parallel bilayer of GaS on H-MoTe2 sliding from AbA BccB to AbA CaaC stacking, sites lettered from the bottom, anions in capitals, strained to a common lattice
functional: DFT-LDA
remark: not checked against measurements
peak interlayer shear stress (out of AbA BccB stacking): 551 MPa

an antiparallel bilayer of ZrSe2 sliding from AbC AcB to AbC BaC stacking, at +4% biaxial strain, sites lettered from the bottom, anions in capitals
functional: r2SCAN+rVV10
remark: not checked against measurements
max. interlayer shear stress: 233 MPa
monolayer 2D elastic constant C11: 56.6 N/m
monolayer 2D elastic constant C12: 6.7 N/m

antiparallel bilayer of SnS2 on GaS sliding from AbbA BaC to AbbA CbA stacking, sites lettered from the bottom, anions in capitals, strained to a common lattice
functional: DFT-LDA
remark: not checked against measurements
peak interlayer shear stress (out of AbbA CbA stacking): 373 MPa

antiparallel bilayer of GaSe sliding from AbbA BaaB to AbbA CbbC stacking, sites lettered from the bottom, anions in capitals
functional: r2SCAN+rVV10
remark: not checked against measurements; the shear stress is rough
peak interlayer shear stress (out of AbbA BaaB stacking): 273 MPa